Computed values

GaAs, Ga_{As}–N_{As} complex, defect charge of -2 / DFT-r2SCAN / Bader charge of Ga (one atom 4.2 Å from the defect's centre) 0.44 e / Bader charge of As (one atom 4.3 Å from the defect's centre) -0.68 e / Bader charge of As (one atom 4.5 Å from the defect's centre) -0.67 e / Bader charge of As (mean over 4 atoms 5.1 Å from the defect's centre) -0.68 e / Bader charge of As (one atom 5.8 Å from the defect's centre) -0.69 e
polar Pca2₁ phase of ZrO2 with 6.25 cat.% Ho and compensating vacancies on 1.56% of O sites, cell and ions relaxed to zero stress, single Zr30Ho2O63 SQS cell / r²SCAN+rVV10 (remark: not checked against measurements) / Hill bulk modulus 207 GPa / Hill shear modulus 100 GPa
TaSi2 (space group P6222, hexagonal), vacancy-mediated Y diffusion, replacing tantalum, with a tantalum-site vacancy as its partner / RPBE on r²SCAN geometries (remark: the same calculation in r2SCAN missed its lab check; an upper bound) / activation energy of diffusion at a fixed vacancy concentration 5.27 eV
InGaZnO4 in a low-density amorphous state at 4.75 g/cm³, O atom (bonded to 2 In and 1 Zn; 3.56 Å from the defect) at an O vacancy (charge +2; the missing O was bonded to 2 In and 1 Ga; nearest metals Ga at 2.1 Å, In at 2.3 Å, In at 3.2 Å, In at 3.2 Å and Zn at 4.0 Å) / HSE06 on r²SCAN geometries (remark: such values missed their lab check; a learned potential made the glass; includes a lasting rearrangement of the glass) / quadrupole coupling C_Q of ¹⁷O 3.88 MHz